First-principles data

Task: estimate the r²SCAN+D4 result for Al2Se2S [Cm] (remark: doubtful).
Answer: directional harmonic mean hole mass ⟨1/mh*⟩⁻¹ 1.171 m₀

Q: What does HSE12s give for Ba2Bi2O2TeS2 [C2/m] (remark: doubtful)?
A: The directional harmonic mean hole mass ⟨1/mh*⟩⁻¹ is 0.552 m₀.

Q: What does HSE06 hybrid DFT give for GaAlIn₂As₂Sb₂ [Pm, No. 6] (remark: doubtful)?
A: The directional harmonic mean hole mass ⟨1/mh*⟩⁻¹ is 0.102 m₀.

Task: estimate the DFT (PBEsol) result for Cd₃Zn₂S₃Se₂ [R3m, No. 160].
Answer: directional harmonic mean hole mass ⟨1/mh*⟩⁻¹ 0.257 m₀, isotropic shear modulus μ (Hill approximation) 20.01 GPa, VRH-averaged elastic modulus E 54.09 GPa, elastic constant C11 88.37 GPa and elastic constant C12 43.35 GPa

Q: What does r2SCAN meta-GGA give for MgCaSrP₂ [Cmc2₁, No. 36]?
A: The directional harmonic mean hole mass ⟨1/mh*⟩⁻¹ is 0.512 m₀.

Q: What does EV93 give for TaCs₃O₂S₂ [Imm2, No. 44] (remark: doubtful)?
A: The directional harmonic mean hole mass ⟨1/mh*⟩⁻¹ is 3.201 m₀.

Task: estimate the DFT (PBEsol) result for ZnAu₂SiS₂Se₂ [C2, No. 5].
Answer: directional harmonic mean hole mass ⟨1/mh*⟩⁻¹ 0.642 m₀, isotropic shear modulus μ (Hill approximation) 18.96 GPa, VRH-averaged elastic modulus E 50.89 GPa, VRH Poisson's ratio 0.342 and longitudinal sound speed in the polycrystalline material 3.408 km s⁻¹

Q: What does optB86b-vdW give for Pb3SnSTe3 [R3m]?
A: The directional harmonic mean hole mass ⟨1/mh*⟩⁻¹ is 0.125 m₀.

Q: What does rMS-RPBEl give for RhCdTlF₆ [P312, No. 149] (remark: doubtful)?
A: The directional harmonic mean hole mass ⟨1/mh*⟩⁻¹ is 5.152 m₀.

Task: estimate the r2SCAN meta-GGA result for LaAcCs₂Se₄ [P2/m, No. 10] (remark: doubtful).
Answer: directional harmonic mean hole mass ⟨1/mh*⟩⁻¹ 0.686 m₀

Task: estimate the vdW-DF2 result for CdPbSSe [C2/m, No. 12].
Answer: directional harmonic mean hole mass ⟨1/mh*⟩⁻¹ 0.550 m₀

Q: What does DFT (PBEsol) give for ZnLiSbO₄ [I4̄, No. 82] (remark: doubtful)?
A: The directional harmonic mean hole mass ⟨1/mh*⟩⁻¹ is 4.432 m₀.

Task: estimate the DFT-LDA result for LiGeP [R3m, No. 160] (remark: doubtful).
Answer: directional harmonic mean hole mass ⟨1/mh*⟩⁻¹ 0.266 m₀

Q: What does vdW-DF3-opt2 give for NaBaP [P4/nmm]?
A: The directional harmonic mean hole mass ⟨1/mh*⟩⁻¹ is 0.333 m₀.

Task: estimate the TASK result for Mg2CdZn2S5 [I-4m2].
Answer: directional harmonic mean hole mass ⟨1/mh*⟩⁻¹ 0.716 m₀

Q: What does PBEsol+U give for Zn₃Mg₃S₂Te₄ [P1, No. 1] (remark: doubtful)?
A: The directional harmonic mean hole mass ⟨1/mh*⟩⁻¹ is 0.635 m₀.

Q: What does GAM give for LiCsS₂ [Imm2, No. 44] (remark: doubtful)?
A: The directional harmonic mean hole mass ⟨1/mh*⟩⁻¹ is 1.407 m₀.

Task: estimate the r²SCAN+D3(BJ) result for Ta₄Sr₂Ca₃Ba₃O₁₈ [P6̄, No. 174] (remark: doubtful).
Answer: directional harmonic mean hole mass ⟨1/mh*⟩⁻¹ 4.380 m₀

Q: What does SG4 give for AlGaCu₂O₄ [Pmma, No. 51] (remark: doubtful)?
A: The directional harmonic mean hole mass ⟨1/mh*⟩⁻¹ is 2.258 m₀.

Task: estimate the BEEF-vdW result for Cd5STe2Se2 [P1].
Answer: directional harmonic mean hole mass ⟨1/mh*⟩⁻¹ 0.176 m₀ and E_mix (ref. Cd₅STe₄ and Cd₅SSe₄, both I4̄) 5.535 meV atom⁻¹

Q: What does AM05 give for Sn₂TiHfC₄ [P3m1, No. 156]?
A: The directional harmonic mean hole mass ⟨1/mh*⟩⁻¹ is 0.508 m₀.

Q: What does DFT-LDA give for BaLi₂Na₂P₂ [R3̄m, No. 166]?
A: The directional harmonic mean hole mass ⟨1/mh*⟩⁻¹ is 0.471 m₀.

Q: What does EV93 give for barium yttrium oxide [Fd3̄m, No. 227]?
A: The directional harmonic mean hole mass ⟨1/mh*⟩⁻¹ is 1.511 m₀.

Task: estimate the DFT (PBEsol) result for Cu₂SrO₄ [Pmna, No. 53] (remark: doubtful: two programs disagree under PBEsol).
Answer: directional harmonic mean hole mass ⟨1/mh*⟩⁻¹ 2.434 m₀